DFT results

| formula | space group | system | functional | remark | result | measured |
|---|---|---|---|---|---|---|
| YSc2N3 | Pmmm | neutral Sc-on-Y antisite, 24-atom cell | GGA-PBEsol | - | mean outward NN displacement Δr around the defect -0.063 Å; greatest distance moved by any host atom 0.068 Å | - |
| In3P2As | P3m1 | Zn substituting for In (next to 1 As and 3 P), 16.7% Zn | r²SCAN | - | calculated largest Eg near the Fermi energy 0.560 eV; calculated energy separation between the highest filled and lowest empty states 0.000 eV | - |
| ordered PtGe0.5Si0.5(1 0 0) slab | Pmma | d_slab = 7.4 Å | GGA-PBEsol | - | γ_surf 0.84 J m⁻² | - |
| TaN | P-62m | neutral N vacancy, 36-atom cell, Ta-rich | PET-OMAD-S (machine-learned potential) | - | E_form 0.44 eV | - |
| AlNbO4(0 1 0) slab | Pbcn | d_slab = 11.3 Å | r²SCAN | - | avg. NN distance rNN 1.831 Å; slab thickness between the outermost nuclei 10.08 Å; minimum atomic pair distance r_min 1.764 Å | - |
| Y5Sc3In4N12 | I-4m2 | - | r²SCAN | - | V/N 13.2 Å³ per atom | - |
| Mg2ZnSTe2 | P3m1 | neutral Te vacancy (next to 4 Mg), 24-atom cell | PBE+D3(BJ) | - | calculated largest Eg near the Fermi energy 0.516 eV; calculated energy separation between the highest filled and lowest empty states 0.516 eV | - |
| Si2CGe(11-20) slab | P3m1 | d_slab = 7.1 Å | LDA | doubtful: it includes the strain energy of another functional's geometry | γ_surf 0.97 J m⁻² | - |
| InGa2N3 | P3m1 | Pb_In (site 2 of 2), 1 out of 6 | GGA-PBE | - | ΔE_sub 2.24 eV | - |
| diamond cubic Si | Fd-3m | Ga substituting for Si, 1 in 32 | GGA-PBE | doubtful | average bond length at the dopant site (4 nearest neighbors) 2.422 Å | - |
| Cd2HgS2Se | P3m1 | neutral V_Se, 24-atom supercell, +1.6% in-plane biaxial strain, (0001)-oriented in the ordered crystal's frame | GGA-PBE | doubtful | greatest distance moved by any host atom 1.803 Å | - |
| β-MoSi2 | P6222 | (0001) surface, 8.8 Å film | HSE | - | electron work function 4.25 eV | MoSi2 (I4/mmm): work function = 4.73 eV |